Simulation summary

GGA-PBEsol predicts that Al on Hf's site in a stack of amorphous HfO2 between TiN(001) electrodes with 5.2 more O per nm² (3.1 Å from the electrode's outer plane at interface 1, in the amorphous HfO2, at a site bonded to 1 N + 7 O, 8.6×10¹³ per cm²) (remark: one site in one model; the defect moves or rebonds away from this site; includes a wider rearrangement of the stack; not checked against measurements) has a defect formation energy with EF at the electrode's Fermi level, referenced to bulk fcc Al and hcp Hf of 2.11 eV.